Simulation summary

Within HSE06, P on S's site in 1T-HfS2 (P-3m1) (remark: unreliable, as a larger cell changes the relaxation energy greatly; not checked against measurements) is found to have a lattice reorganization energy λ (e⁻ capture, initial q = 0) of 0.50 eV and an avg. phonon energy (e⁻ capture at q = 0) of 27 meV.

An O atom (bonded to 3 Ga; 2.80 Å from the defect) at an O vacancy (charge 0; the missing O was bonded to 1 In and 3 Ga; nearest metals Ga at 1.4 Å, Ga at 1.5 Å, Ga at 2.4 Å, In at 2.4 Å and Ga at 3.2 Å) in amorphous oxide with a metal composition of In:Ga:Zn = 1:3:2 was studied in HSE06 on r2SCAN geometries (remark: such values missed their lab check; a learned potential made the glass), where its oxygen-17 quadrupolar coupling C_Q equals 5.84 MHz.

Within r2SCAN-D4/SMD//B3LYP-D4 with no outer waters, the aqueous equilibrium [Cu(H2O)4]⁺ + CH4N2O ⇌ [Cu(CH4N2O)(H2O)2]⁺ + 2 H2O (ligand, in any protonation state: urea) (remark: the same calculation in ωB97M-V/SMD missed its lab check; the method's mean absolute error on like measurements is 8.8 log units) is found to have a log₁₀ K_bind (25 °C) of 2.5.

Within HSE06, the point defect V_O in corundum (alumina) (charge -1, spin 1/2, about C1 symmetry, nucleus: Al with 5 O at 1.83 to 2.05 Å, 3.61 Å from the atom with the most spin) (remark: this charge is never the stable one; the isotropic part lacks core polarization) is found to have an aluminum-27 A-tensor principal value closest to zero of 507 MHz, an intermediate-magnitude principal value of the ²⁷Al hyperfine tensor of 507 MHz and a largest-magnitude principal component of A(²⁷Al) of 574 MHz.

HCHO adsorbed on the Si-terminated (10-11) surface of hexagonal MoSi2 was studied in rev-vdW-DF2 (remark: this method missed its lab check), where its ΔE_ads (negative for stable adsorption) equals -1.91 eV and its ΔE_form with CH4, H2O and H2 gases as the energy reference equals 0.43 eV.

A surface O atom (bonded to 3 Ti; level with the surface's top heavy atom; one of 12 alike) of TiN(111), with a full layer of O in the places of the next N was studied in r2SCAN on r2SCAN+rVV10 geometries (remark: an idealized termination), where its ground-state QTAIM charge of O equals -1.17 e and its final-state Bader charge of O, including the core-hole charge equals -0.78 e.

Within r2SCAN, substitutional copper on an titanium site in a-TiB2 (mean over sites) (remark: not checked against measurements; a learned potential made the glass) is found to have an E_sub (vs. bulk Cu and bulk Ti) of 2.52 eV.

An O atom (neighbours Ga at 1.85 Å (which has 4 O), Ga at 2.12 Å (4 O), In at 2.17 Å (6 O), In at 2.30 Å (6 O); 2.81 Å from the defect) at an O vacancy holding one H (charge -1; as H on metal; the missing O was bonded to 2 Ga and 1 Zn; nearest metals Zn at 1.5 Å, Ga at 1.7 Å, Ga at 2.1 Å, In at 3.3 Å and In at 3.8 Å) in low-density amorphous InGaZnO4 (5.24 g/cm³) was studied in LAK on r2SCAN geometries (remark: such values missed their lab check; a learned potential made the glass; metals trap two of the electrons, and in HSE06 such forms are almost never as stable as charge +1), where its oxygen-17 quadrupolar coupling C_Q equals -1.85 MHz and its EFG asymmetry parameter η equals 0.44.

Within transition-state theory on PBEsol with r2SCAN+rVV10's prefactor, an isolated W adatom on W(110) with in-surface Mg at a concentration of 1/4 ML (remark: not checked against measurements; the added element's arrangement is assumed; the prefactor is assumed, and may be tenfold off) is found to have a per-path rate constant for adatom exchange with a surface atom at 25 °C of 7.6e-30 s⁻¹, a per-path rate constant for adatom exchange with a surface atom at 100 °C of 2e-21 s⁻¹, a per-path rate constant for adatom exchange with a surface atom at 250 °C of 8e-12 s⁻¹ and a per-path rate constant for adatom exchange with a surface atom at 400 °C of 1.7e-06 s⁻¹.

Within r2SCAN-D4//ωB97X-D3(BJ), gaseous Mn(CO)4 (name: tetracarbonylmanganese) (remark: a ground state's spin is unsure) is found to have a first adiabatic ionization energy of 7.91 eV.

perovskite SrTiO3 with 1 Ti replaced by Ce in a supercell of 4 formula units (stress-free, space group P1, pseudocubic axes a ≤ b ≤ c, single domain at 0 K and fixed strain) was studied in PBEsol (remark: the same calculation in r2SCAN+rVV10 missed its lab check; the cell is polar, so this may be a frozen ferroelectric's response; omits the quantum motion that keeps real SrTiO3 non-polar), where its effective k value along b over ±1 MV/cm equals 55.4, its b-axis induced polarization at E = 1 MV/cm (stiffer bias polarity) equals 3.94 μC/cm², its energy-storage density W at E = 1 MV/cm (E ∥ b, stiffer polarity) equals 1.91 J/cm³, its ΔPb from 0 to 1 MV/cm (E ∥ b, softer sense) equals 5.70 μC/cm² and its stored energy density U under an electric field of 1 MV/cm in the more polarizable sense along b equals 3.17 J/cm³.

Within r2SCAN, missing O atom near the interface of an Al2O3 film on Si(001) (6.7 Å into the amorphous Al2O3 from interface 1, the upper (001) face of Si against Al2O3, at a site bonded to 3 Al) (remark: one site in one model; a metastable level in HSE06; includes a wider rearrangement of the stack; not converged with the cell's size; a lower structure may be missing; the same calculation in HSE06 missed its lab check) is found to have a defect level (+2/+1) above EV of silicon of 0.25 eV.

a neutral C atom interacting with a neutral I atom in vacuum (lowest electronic state found, the interaction energy over the bare nuclei's repulsion) was studied in scalar-relativistic r2SCAN (remark: not checked against measurements), where its ratio of the interatomic potential to the unscreened nuclear Coulomb repulsion at 1.1 Å equals 0.00996, its ratio of the interatomic potential to the unscreened nuclear Coulomb repulsion at 1.2 Å equals 0.00656, its ratio of the interatomic potential to the unscreened nuclear Coulomb repulsion at 1.3 Å equals 0.00404, its ratio of the interatomic potential to the unscreened nuclear Coulomb repulsion at 1.4 Å equals 0.00221, its ratio of the interatomic potential to the unscreened nuclear Coulomb repulsion at 1.5 Å equals 0.000916 and its ratio of the interatomic potential to the unscreened nuclear Coulomb repulsion at 1.6 Å equals 1.83e-05.

Within r2SCAN ΔSCF on r2SCAN+rVV10 geometries, an F atom (in C4F6; bonded to C; F-C 1.37 Å; one of 3 alike) of reacted hexafluorobutadiene (inserted into a surface Ge-Si bond) on Si0.5Ge0.5(100)-(2×1), with one H on each dimer atom (coverage 0.82 per nm²) (remark: not checked against measurements; one random arrangement of the alloy; other products may be lower) is found to have a ΔEb(F 1s) relative to the C-bound F site in an isolated C4F6 molecule (1.31 Å from its non-H neighbor) of -3.39 eV, an initial-state part of the F 1s shift (relative to F bonded to C in gaseous C4F6, 1.31 Å from its heavy neighbour) of -1.49 eV and a final-state (screening) part of the F 1s shift (relative to F bonded to C in gaseous C4F6, 1.31 Å from its heavy neighbour) of -1.90 eV.

An O atom (bonded to 1 In, 1 Ga and 2 Zn; 3.05 Å from the defect) at an O vacancy holding one H (charge +1; as H on metal; the missing O was bonded to 2 In and 2 Zn; nearest metals Zn at 2.0 Å, In at 2.2 Å, In at 2.2 Å, Zn at 2.5 Å and Zn at 3.5 Å) in amorphous In-Ga-Zn oxide (In:Ga:Zn = 2:1:1) was studied in r2SCAN (remark: such values missed their lab check; a learned potential made the glass), where its oxygen-17 quadrupolar coupling C_Q equals -1.03 MHz and its EFG asymmetry parameter η equals 0.66.

Within r2SCAN, an interstitial K atom in organosilicate glass (SiCOH) with a single methyl group per Si (charge +1, mean over cells) (remark: the glass is a bond-switching model) is found to have a Bader charge of K at the migration saddle point of 0.90 e, a net spin moment at the migration saddle point of 0 μ_B, a d_min(K–X), X = any atom, migration saddle point of 2.49 Å and an E_strain(TS) of the amorphous host, migration of 0.60 eV.

The Cu_i-N_O associate in alpha-quartz silica (P3221) (charge +2, spin 1, about C1 symmetry, nucleus: O with 2 Si at 1.64 to 1.66 Å, 2.52 Å from the atom with the most spin) was studied in r2SCAN on HSE06 geometries (remark: in a test radical the isotropic part was over 25% off the all-electron value), where its isotropic part of the ¹⁷O hyperfine tensor equals -15.8 MHz and its oxygen-17 anisotropic hyperfine constant b, defined by A∥ = a + 2b equals -5.27 MHz.

Within rev-vdW-DF2, an ordered monolayer of the sulfonic acid C4H10O3S (R-SO3H → RSO3* + H*, R = butyl, H* on a surface anion) on adsorbate-free monoclinic HfO2(-111) surface (remark: not checked against measurements; a small difference, which magnifies errors) is found to have a reaction energy per additional molecule as coverage goes from 2.29 to 4.58 nm⁻² (negative if favourable) of -1.8 eV.

Within ωB97M-V/SMD//B3LYP-D4, the third transition state in the aqueous cleavage of the Si-O bond of Si(OSiH3)F2-OSiH3 (a cluster model of SiO2) by F⁻ (3 further explicit waters, etchant at 1 mol/L, associative path; at this point: 3 H transfers) is found to have a Si(central)–O(leaving) Wiberg index of 0.47, an IAO charge on the central Si atom of 1.91 e and an IAO charge on the leaving O of -0.98 e.

Within ωB97M-V//ωB97X-D3(BJ), the gas-phase ion-pair formation e⁻ + TaCl5(C2H4) → TaCl4(C2H4)⁺ + Cl⁻ + e⁻ (remark: not checked against measurements) is found to have a thermodynamic energy threshold E_thr at 0 K of 7.02 eV.

SiH3SiH2SiH2 adsorbed on Si-terminated C49-TiSi2(021) (axes a < c < b) was studied in rev-vdW-DF2 (remark: this method missed its lab check), where its formation energy ΔEf with respect to gaseous SiH4 and H2 equals -1.20 eV.

Intact adsorbed N2 on bare RuAl(110) (coverage 1.00 per nm²) was studied in r2SCAN on r2SCAN+rVV10 geometries, where its post-adsorption work function φ equals 4.93 eV.

the reaction C2H4* → 2 CH2* on Mo(111) was studied in RPBE//rev-vdW-DF2, where its ETS − EIS, with the adsorbed reactant as initial state equals 1.07 eV and its transition-state energy relative to the gas-phase reactant equals 0.27 eV.

WO2Cl2 + H2O → WO(OH)2Cl2 (addition, gas phase) was studied in r2SCAN-D4//ωB97X-D3(BJ) (remark: not checked against measurements), where its enthalpy of the singlet transition state relative to the separated reactants at 298 K equals 31.7 kJ/mol.

(Sc, Cl) co-doped rutile TiO2 with 2 Sc replacing Ti and 2 Cl replacing O in 8 formula units (lowest arrangement found, stress-free, space group Imma, the ideal rutile cell's axes a ≤ b) was studied in LDA (remark: not checked against measurements), where its cell length a equals 4.742 Å, its unit-cell edge length b equals 4.742 Å, its cell parameter along the c axis equals 3.058 Å, its formula unit volume Vfu equals 34.18 Å3 and its largest deviation of α, β or γ from 90° equals 6.1 deg.

C on O's site next to N on O's site in β-Ga2O3 (C2/m) (charge +3, at a 3-fold site of O, C1 symmetry) was studied in r2SCAN (remark: the structure may be metastable in r2SCAN), where its length of the defect's C-N bond equals 1.288 Å and its total spin magnetic moment equals 0 μ_B.

Within r2SCAN-D4/SMD//B3LYP-D4, the reaction in which aqueous F⁻ cleaves the Si-H bond of Si(OH)3-H (3 further explicit waters, etchant at 1 mol/L, associative path) (remark: this method missed its lab check; in ωB97M-V/SMD it lies below a neighboring minimum, so is no barrier from that side) is found to have a relative Gibbs energy of the third transition state (hydrogen transfer, 25 °C, separated reactants = 0) of 24.6 kJ/mol.

HfCp(NMe2)3 adsorbed on Co(0001), with a full layer of H in fcc hollows (coverage 1.19 per nm², intact) was studied in rev-vdW-DF2 (remark: not checked against measurements), where its binding energy to the surface (negative if bound) equals -0.88 eV.

gaseous OsH2 (name: osmium dihydride) was studied in CCSD(T)//ωB97X-D3(BJ) (remark: not checked against measurements; spin-contaminated), where its VEA equals 0.91 eV.

Within r2SCAN+rVV10, an adatom of W on free-standing monolayer WSi2N4 (remark: not checked against measurements) is found to have an uncharged-defect formation energy (μ_W from bulk bcc W) of 7.98 eV.

Within ωB97M-V, the gas-phase reaction AlCl3 + H2S → AlCl2(SH) + HCl is found to have a transition-state imaginary wavenumber (magnitude) of 485 cm⁻¹, an internuclear distance of the partially broken S-H bond in the activated complex of 1.859 Å, an internuclear distance of the partially broken Al-Cl bond in the activated complex of 2.382 Å, an interatomic distance between chlorine and hydrogen in the transition state, for the bond that forms of 1.444 Å and an interatomic distance between aluminum and sulfur in the transition state, for the bond that forms of 2.275 Å.

Within PBEsol, Ruddlesden-Popper Ca3Ti2O7 ((001) film at -2% biaxial strain, space group Cmc21, the ideal Ruddlesden-Popper cell's axes a ≤ b) (remark: not checked against measurements) is found to have a mean Ti polar displacement ⟨ua⟩ of 0.019 Å, a mean Ti polar displacement along the b axis of 0.019 Å and an avg. Ti polar shift ∥ c of 0.000 Å.